Computed values

We ran BLYP on Cd2SSe (space group Cm) (Cm order with 44% unlike pairs) (remark: doubtful: it includes the strain energy of another functional's geometry) and found that its formation energy is -0.65 eV/atom. When C2N3Nb5 (space group No. 166) is calculated with PET-OMat-S (machine-learned potential), the formation energy is -0.79 eV/atom. We ran PBEsol on FeGeHf (space group No. 189) and found that its formation energy is -0.64 eV/atom. We ran PBE on MgS6Zn5 (space group No. 25) and found that its formation energy is -0.93 eV/atom. We ran LDA on LiNbO3-type magnesium titanate (remark: doubtful: it includes the strain energy of another functional's geometry) and found that its formation energy is -3.27 eV/atom. As measured, MgTiO3 (geikielite, rhombohedral, R-3) has a formation enthalpy of -1573 kJ/mol (298 K). When CdO2Sn (space group No. 99) is calculated with vdW-DF-cx (remark: doubtful: it relaxed to a cell whose proportions differ from the given one's by over 8%), the formation energy is -1.17 eV/atom. We ran LDA on Cu3Ni3Sn2 (space group No. 25) (remark: doubtful: it includes the strain energy of another functional's geometry) and found that its formation energy is -0.10 eV/atom. We ran PBE on Ta6NbC7 (space group R-3m) (remark: doubtful: it includes the strain energy of another functional's geometry) and found that its formation energy is -0.68 eV/atom. We ran PBE on Al3GaO6 (space group No. 6) and found that its formation energy is -2.60 eV/atom. We ran PBE+D3(BJ) on ScNbAs2Cl2 (space group P-6m2) and found that its formation energy is -0.65 eV/atom. When C4Nb4Ta3Ti (space group No. 156) is calculated with PBEsol, the formation energy is -0.60 eV/atom. When BiGeMgN (space group No. 156) is calculated with PBE, the formation energy is -0.01 eV/atom. When PtSnTe4 (space group No. 10) is calculated with r2SCAN (remark: doubtful: it includes the strain energy of another functional's geometry), the formation energy is -0.27 eV/atom. We ran PBE on Si4TaTi (space group No. 38) and found that its formation energy is -0.41 eV/atom. When rock salt yttrium monoselenide is calculated with SCAN, the formation energy is -1.99 eV/atom. When LiNaO2V (space group No. 6) is calculated with rSCAN (remark: doubtful: it includes the strain energy of another functional's geometry), the formation energy is -2.00 eV/atom.